First-principles data

Al5P2As2Sb (space group Cm) | HSE06 | calculated widest gap near the Fermi level 1.471 eV | calculated gap between filled and empty levels 1.471 eV
åkermanite-type Sr2CuSi2O7, lanthanum substituting for strontium (La(Sr)), 1/8 substitution | PBEsol | net spin moment of the cell 3 μB | largest spin moment on one atom 0.531 μB